Calculated properties

When KNaPa$_{2}$O$_{6}$ (R3) is calculated with DFT-r2SCAN, the electron mass m* in the basal (ab) plane is 12 m_0 and the electron effective mass along the c axis is 9.5 m_0. When Li$_{3}$Ti$_{2}$V$_{2}$O$_{8}$ (C2/m) is calculated with DFT-HSE06, the calculated E$_{gap}$ is 1.0 eV. When BaMg3Rh2 (P6/mmm) is calculated with DFT-r2SCAN, the ε$_{2}$^inter(3 eV) is 10 and the ε$_{2}$^inter(5 eV) is 2.8. When Pt$_{2}$Sn$_{3}$ (P6$_{3}$/mmc) is calculated with DFT-r2SCAN, the ε$_{2}$^inter(3 eV) is 15 and the ε$_{2}$^inter(5 eV) is 8.4.